First-principles data

formula	symmetry	functional	remark	result
Ca-Au-In compound Ca3Au4In2	No. 12	r2SCAN meta-GGA	-	closest Au–In contact distance 2.73 angstrom; closest Ca–Au contact distance 3.06 angstrom
C30H18N6O4S12	No. 2	r2SCAN+rVV10	-	closest H–N contact distance 1.03 angstrom; closest C–H contact distance 1.08 angstrom; closest C–N contact distance 1.16 angstrom; closest C–O contact distance 1.24 angstrom; shortest C–C bond length 1.35 angstrom; closest C–S contact distance 1.71 angstrom
hafnium copper germanide (HfCuGe)	No. 62	r2SCAN meta-GGA	-	DOS at E_F 0.40 per eV per atom
copper gold germanide (CuAu6Ge)	No. 139	r2SCAN meta-GGA	-	absorptive part of the interband relative permittivity at 3 eV 9.0; absorptive part of the interband relative permittivity at 5 eV 5.6
zinc nickel oxide (ZnNi9O10)	No. 2	r2SCAN+U	-	splitting between the top valence band and the next same-spin band 0.08 eV
barium palladium platinum silicide (BaPdPt2Si2)	No. 164	r2SCAN meta-GGA	-	width of the hyperbolic region 1.51 eV; average interband dielectric loss factor ε″ over the 800–2500 nm band 22
Y-Sc-Zn compound Y2ScZn	No. 44	r2SCAN meta-GGA	metallic, and in good metals electrons carry most of the heat	Pugh's ductility index (B/G) 1.49; longitudinal wave speed c_L 4.65 km/s; transverse acoustic velocity 2.77 km/s; v_m 3.07 km/s; Debye temperature T_D 309 K; minimal lattice thermal conductivity (k_min) 0.65 W/(m K)
barium calcium arsenide (BaCaAs)	No. 139	r2SCAN+rVV10	-	absorptive part of the interband relative permittivity at 0.5 eV 2.2; absorptive part of the interband relative permittivity at 0.75 eV 2.5; absorptive part of the interband relative permittivity at 1 eV 5.2; absorptive part of the interband relative permittivity at 1.25 eV 5.2; absorptive part of the interband relative permittivity at 1.5 eV 3.8; absorptive part of the interband relative permittivity at 2 eV 3.8
calcium nickel arsenide (CaNiAs2)	No. 119	r2SCAN meta-GGA	-	3d orbital population per Ni atom (occupied states) 8.9; occupied Ni 3d band centre relative to E_F -2.05 eV; 4s orbital population per As atom (occupied states) 1.7; occupied As 4s band centre relative to E_F -11.08 eV; 4p orbital population per As atom (occupied states) 3.9; occupied As 4p band centre relative to E_F -3.18 eV
Ca-Rh-Bi compound CaRh4Bi12	No. 204	r2SCAN+rVV10	-	average atomic basin volume of calcium from Bader analysis 16.8 Å^3; average atomic basin volume of rhodium from Bader analysis 20.4 Å^3; average atomic basin volume of bismuth from Bader analysis 30.1 Å^3
Nb-Ga compound Nb5Ga4	No. 193	r2SCAN meta-GGA	metallic, and in good metals electrons carry most of the heat	Pugh's ductility index (B/G) 1.71; longitudinal wave speed c_L 6.07 km/s; transverse acoustic velocity 3.48 km/s; v_m 3.87 km/s; Debye temperature T_D 452 K; minimal lattice thermal conductivity (k_min) 1.1 W/(m K)
Hf-Zr compound HfZr2	No. 63	r2SCAN meta-GGA	-	Re(ε) at 633 nm -1.1; ε″(633 nm) 30
Rh-Zn compound Rh2Zn	No. 8	r2SCAN meta-GGA	-	volume per atom 13.6 Å³/atom
Nb-Mn-Pt compound NbMnPt2	No. 123	r2SCAN meta-GGA	-	average atomic basin volume of niobium from Bader analysis 12.9 Å^3; average atomic basin volume of manganese from Bader analysis 10.8 Å^3; average atomic basin volume of platinum from Bader analysis 18.6 Å^3
FFeO4P	No. 15	r2SCAN+U	-	formation enthalpy -2.01 eV atom⁻¹
Ag-Zn compound AgZn3	No. 187	r2SCAN meta-GGA	-	absorptive part of the interband relative permittivity at 0.5 eV 79; absorptive part of the interband relative permittivity at 0.75 eV 68; absorptive part of the interband relative permittivity at 1 eV 33; absorptive part of the interband relative permittivity at 1.25 eV 27; absorptive part of the interband relative permittivity at 1.5 eV 25; absorptive part of the interband relative permittivity at 2 eV 29